DFT results

hydrolysis of the Cd–S bond in the CdS cluster model Cd(OH)(H$_2$O)$_2$-SH by H2O in aqueous solution, 3 further explicit waters, in pure water, hydrolysis by ωB97M-V/SMD//B3LYP-D4 (remark: this method missed its lab check; the change with temperature is unreliable; the metal has fewer neighbors than in many solids, so may react far more easily than its film; the metal may hold too few waters; ωB97M-V's barriers on metals are below measured ones) -> activation free energy at 80 °C (largest rise from the reactants or any earlier minimum) 69.4 kJ/mol, log10 of the pseudo-first-order Eyring rate constant per bond in s⁻¹ at 80 °C in pure water 2.6, activation free energy at 160 °C (largest rise from the reactants or any earlier minimum) 85.0 kJ/mol, log10 of the pseudo-first-order Eyring rate constant per bond in s⁻¹ at 160 °C in pure water 2.7
dinickel silicide (Pnma), Ti$_{\mathrm{Si}}$ defect by r²SCAN (remark: not checked against measurements) -> Ti impurity formation energy, referenced to bulk Ti and bulk Si 0.51 eV
In$_2$O$_3$ (amorphous), O atom (neighbours In at 2.10 Å (which has 6 O), In at 2.11 Å (6 O), In at 2.23 Å (6 O), In at 2.32 Å (6 O)), defect-free, quenched sample 5, 1 eV broadening, energy scale calibrated to ZnO's measured peak by r²SCAN with a full core hole (remark: not checked against measurements; a learned potential made the glass) -> absolute height of the 1st of 2 peaks in the oxygen K-edge absorption spectrum 0.89 Mb, σ$_{peak}$ (O K-edge, 2nd of 2 peaks) 0.98 Mb
capacitor stack at 0 V (film: wurtzite AlN (0001), both electrodes: Ru (0001)), 8 cation planes thick, hcp Ru strained to fit the film, abrupt single-domain model, with 1/3 H added for each outermost cation at its top interface, polarized away from the top interface by RPBE on r²SCAN+rVV10 geometries (remark: the same calculation in HSE06 missed its lab check; sensitive to the k-mesh) -> electron barrier height for polarization directed away from the interface 2.66 eV, electron SBH at the interface on the head side of the polarization vector 2.80 eV, p-type SBH (polarization away from the interface) 1.68 eV, depth of the valence-band maximum below the electrode Fermi level (P toward the interface) 1.54 eV
gas-phase dissociation MnCp(CO)(CNMe) → MnCp(CNMe) + CO, CNMe: methyl isocyanide by ωB97M-V//ωB97X-D3(BJ) (remark: not checked against measurements; a ground state's spin is unsure; spin-contaminated) -> BDE at 0 K 0.77 eV
a (001) superlattice of perovskite CaTiO3 and CaHfO3, 1 and 1 cation planes in turn, stress-free, space group P21, pseudocubic axes a ≤ b, single domain at 0 K and fixed strain by r²SCAN+rVV10 with PBEsol's Born charges and ε∞ (remark: this method missed its lab check; the cell is polar, so this may be a frozen ferroelectric's response; r2SCAN+rVV10 overestimates undoped CaTiO3's permittivity) -> relative permittivity perpendicular to the layers, evaluated between ±1 MV/cm 39.2, field-induced out-of-plane polarization at 1 MV/cm 3.38 μC/cm², energy storage density at 1 MV/cm perpendicular to the layers 1.68 J/cm³
2H-molybdenum disulphide, Nb$_{\mathrm{Mo}}$ defect, 2H polytype, at the measured lattice, charge -1, atom: Mo with 6 S at 2.40 to 2.41 Å, 3.2 Å from the defect by r²SCAN -> net Bader charge on Mo in the ground state 1.22 e, shift in the QTAIM atomic charge of Mo from its value in the defect-free crystal -0.02 e
MgO (Fm-3m), N on O's site next to Na on Mg's site, charge +1, spin 1/2, about Cs symmetry, nucleus: Mg with 6 O at 2.04 to 2.26 Å, 3.01 Å from the atom with the most spin, mean of 2 alike by HSE06 (remark: this charge is never the stable one; the isotropic part lacks core polarization) -> ²⁵Mg Fermi contact term a$_{iso}$ -1.75 MHz, axial component b of the ²⁵Mg hyperfine tensor (A$_∥$ = A$_{iso}$ + 2b) -0.32 MHz
TiN(001)/amorphous Al$_2$O$_3$/TiN(001) with an excess of 5.2 O atoms nm⁻², O vacancy (2.1 Å into the amorphous Al2O3 from the electrode's outer plane; nearest its centre are O at 2.0 Å, Al at 2.1 Å and Ti at 2.3 Å) in a stack by PBEsol on r²SCAN geometries (remark: atoms' shifts narrowly missed their lab check; one small model of the interface; the stack has a lower, rebuilt form) -> defect-induced O 1s core-level binding energy shift (initial-state approximation, mean of 2 atoms at 3.1 Å from the defect centre, lower-valued of 2 groups there) 0.11 eV, defect-induced O 1s XPS binding energy shift in the initial-state approximation for the one atom of the higher-valued of 2 types located 3.1 Å from the center of the defect 0.35 eV, initial-state N 1s binding energy shift due to the defect, for a single atom 3.1 Å from the defect centre 0.18 eV, initial-state ΔBE(O 1s) due to the defect (single atom, lower ΔBE of 2 site types 3.2 Å from defect center) 0.05 eV, defect-induced O 1s XPS binding energy shift in the initial-state approximation for the one atom of the higher-valued of 2 types located 3.2 Å from the center of the defect 0.37 eV, initial-state Ti 2p binding energy shift due to the defect, for a single atom 3.2 Å from the defect centre 0.50 eV
antiferrodistortive STO, Ag$_{\mathrm{Ti}}$ defect, charge -3, atom: Ti with 6 O at 1.78 to 2.05 Å, 3.9 Å from the defect by PBEsol ΔSCF on r²SCAN geometries (remark: such values missed their lab check, which had only other elements; less sure, as charge may have moved towards the hole) -> E$_B$(Ti 2p) − E$_B$(Ti 2p, perfect crystal) -0.65 eV
aqueous complex formation ([In(C$_5$H$_7$O$_2$)(H$_2$O)$_4$]^2+ + C$_5$H$_7$O$_2$^- = [In(C$_5$H$_7$O$_2$)$_2$(H$_2$O)$_2$]^+ + 2 H$_2$O), ligand, in any protonation state: acetylacetonate by r²SCAN-D4/SMD//B3LYP-D4 with 12 explicit outer waters (remark: the same calculation in ωB97M-V/SMD missed its lab check; the method's mean absolute error on like measurements is 2.9 log units) -> log10 of the complex formation constant at 25 °C 6.6
intermediate in the gas-phase exchange of ligands between WOCl$_4$ and Ga(CH$_3$)$_3$ to give WO(CH$_3$)Cl$_3$ and Ga(CH$_3$)$_2$Cl, singlet, with both the old and the new bonds by PBE0-D3(BJ)//ωB97X-D3(BJ) (remark: not checked against measurements) -> H − H(separated reactants) at 298 K -15.0 kJ/mol
diffusion of the pair of substitutional W and a vacancy on Ta sites in bulk WC-type TaN by RPBE (remark: not checked against measurements; not relaxed in its magnetic state) -> activation barrier for migration 3.66 eV
abstraction reaction ReCl$_5$ + CH$_3$ → ReCl$_4$ + CH$_3$Cl in the gas phase by r²SCAN-D4//ωB97X-D3(BJ) (remark: the same calculation in ωB97M-V missed its lab check on transition metals' reaction enthalpies; strong spin-orbit coupling is left out) -> ΔH$_{rxn}$ at 298 K -55.9 kJ/mol
monoclinic HfO2 (P21/c), Ba on Hf's site next to S on O's site, charge -1, spin 1/2, on the O site with 3 Hf at a mean 2.08 Å, about C1 symmetry, nucleus: O with 3 Hf at 2.06 to 2.25 Å and 1 S at 2.31 Å, 2.31 Å from the atom with the most spin by r²SCAN on HSE06 geometries (remark: this charge is never the stable one) -> nuclear quadrupole coupling constant of ¹⁷O -3.08 MHz, spin density integrated over the atom's Voronoi cell 0.282 electrons
short-circuited Mo(110)/Hf$_{0.5}$Zr$_{0.5}$O$_2$(001)/Mo(110) capacitor with a polar Pca2_1 film, 8 cation planes thick, ordered alloy, bcc Mo strained to fit the film, abrupt single-domain model, polarization counted from cubic fluorite, with Ti in place of all the outermost cations at its top interface, polarized toward the top interface by RPBE on r²SCAN+rVV10 geometries (remark: not checked against measurements) -> change in electron barrier height at the top interface relative to the stoichiometric interface 0.65 eV